Calculated properties

unsupported 6-cation-layer HfO2 (101) slab cleaved from the tetragonal P42/nmc phase, hkl for a 3.6 × 3.6 × 5.2 Å cell, adsorbate-free, 2 Hf → In substitution + 1 O vacancy per 45 Å² cell, In in cation layer 1 from the surface
functional: one-shot HSE06 on r2SCAN+rVV10 orbitals and geometries
remark: the same calculation in r2SCAN+rVV10 missed its lab check; includes the doped film's leaving its phase; the doped film is only metastable with the dopants in the middle
segregation energy from the film's middle (negative if favorable): -1.577 eV per In